Computed values

[r2SCAN] alpha-aluminium oxide, Ta interstitial (Taᵢ), net spin 2 μB at charge -1 and 1 μB at charge -2, in a metastable form at charge -1 (remark: one charge is never the lowest (negative U); such barriers missed their lab check, and real ones can be far lower): classical activation energy for electron capture at charge -1, from the CC diagram = 0.12 eV, Marcus-theory energy barrier to electron capture, initial charge -1 = 0.11 eV
[HISS] baddeleyite-type hafnium dioxide, H–vacancy complex (Hᵢ–Va(Hf)), net spin 1 μB at charge 0 and 0 μB at charge -1 (remark: such barriers missed their lab check, and real ones can be far lower): classical activation energy for electron capture at charge 0, from the CC diagram = 1.18 eV, Marcus-theory energy barrier to electron capture, initial charge 0 = 1.04 eV